harmonic transition-state theory on RPBE//rev-vdW-DF2 run on cyclo[C(CH3)CH2CH2CH2CH2]* + * → cyclo[C(CH3)CH2CH2CH2CH]* + H* over Rh(211) finished: log10 of the forward rate coefficient in s⁻¹ at 200 °C = 13.0, log10 of the forward rate coefficient in s⁻¹ at 300 °C = 13.0, log10 of the forward rate coefficient in s⁻¹ at 400 °C = 13.0, log10 kb (s⁻¹ per site, unit coverages) at 300 °C = 6.9
harmonic transition-state theory on optB88-vdW//rev-vdW-DF2 run on BHF2* → BHF* + F* on Mo(321) (remark: the same calculation in rev-vdW-DF2 missed its lab check on barriers) finished: log10 of the forward rate coefficient in s⁻¹ at 200 °C = 11.4, log10 of the forward rate coefficient in s⁻¹ at 300 °C = 11.6, log10 of the forward rate coefficient in s⁻¹ at 400 °C = 11.8, log10 kb (s⁻¹ per site, unit coverages) at 300 °C = 3.3, log10 of the fraction of gas-phase collisions with the surface that lead to reaction at 300 °C = 0.0
harmonic transition-state theory on RPBE//rev-vdW-DF2 run on the reaction CH4* → CH3* + H* on Al/Co-terminated CoAl(110) finished: log10 of the forward rate coefficient in s⁻¹ at 200 °C = 2.0, log10 of the forward rate coefficient in s⁻¹ at 300 °C = 3.5, log10 of the forward rate coefficient in s⁻¹ at 400 °C = 4.6, log10 kb (s⁻¹ per site, unit coverages) at 300 °C = 5.5, log10 of the fraction of gas-phase collisions with the surface that lead to reaction at 300 °C = -9.6
harmonic transition-state theory on optB88-vdW//rev-vdW-DF2 run on reaction AlCpCl2* → AlCl2* + (Cp)* on Al/Rh-terminated RhAl(110) (remark: the same calculation in rev-vdW-DF2 missed its lab check on barriers) finished: log10 of the forward rate coefficient in s⁻¹ at 200 °C = 10.8, log10 of the forward rate coefficient in s⁻¹ at 300 °C = 11.2, log10 of the forward rate coefficient in s⁻¹ at 400 °C = 11.5, log10 kb (s⁻¹ per site, unit coverages) at 300 °C = 9.7, log10 of the fraction of gas-phase collisions with the surface that lead to reaction at 300 °C = 0.0
harmonic transition-state theory on r2SCAN+rVV10//rev-vdW-DF2 run on HI* + O* → OH* + I* on the mixed aluminum–iridium-terminated (110) surface of IrAl (remark: the same calculation in rev-vdW-DF2 missed its lab check on barriers) finished: base-10 logarithm of the per-site forward rate constant in s⁻¹ at 200 °C and unit coverages = 13.0, base-10 logarithm of the per-site forward rate constant in s⁻¹ at 300 °C and unit coverages = 13.1, base-10 logarithm of the per-site forward rate constant in s⁻¹ at 400 °C and unit coverages = 13.1, log10 kb (s⁻¹ per site, unit coverages) at 300 °C = 0.7
harmonic transition-state theory on RPBE//rev-vdW-DF2 run on surface reaction CH3CH2CH* → CH3CH2C* + H* on the Si-terminated PtSi(011) surface (axes b < a < c) finished: log10 of the forward rate coefficient in s⁻¹ at 200 °C = -2.4, log10 of the forward rate coefficient in s⁻¹ at 300 °C = 0.3, log10 of the forward rate coefficient in s⁻¹ at 400 °C = 2.2
harmonic transition-state theory on rev-vdW-DF2 run on reaction cod* → cyclo[CCH2CH2CHCHCH2CH2CH]* + H* on Ir(211), cod: 1,5-cyclooctadiene (remark: this method missed its lab check on barriers) finished: log10 of the forward rate coefficient in s⁻¹ at 200 °C = 9.7, log10 of the forward rate coefficient in s⁻¹ at 300 °C = 10.2, log10 of the forward rate coefficient in s⁻¹ at 400 °C = 10.5, log10 kb (s⁻¹ per site, unit coverages) at 300 °C = 5.1, log10 of the fraction of gas-phase collisions with the surface that lead to reaction at 300 °C = 0.0
harmonic transition-state theory on RPBE//rev-vdW-DF2 run on reaction NiCp2* → Ni(cyclo[CCHCHCHCH])(Cp)* + H* on Ni/Si-terminated NiSi(111) precovered with 1.9 (Cp) per nm², in-plane cell area 1.54 nm² (remark: may be too fast, as any rise to the separated fragments isn't counted) finished: log10 of the forward rate coefficient in s⁻¹ at 200 °C = 2.3, log10 of the forward rate coefficient in s⁻¹ at 300 °C = 4.4, log10 of the forward rate coefficient in s⁻¹ at 400 °C = 5.8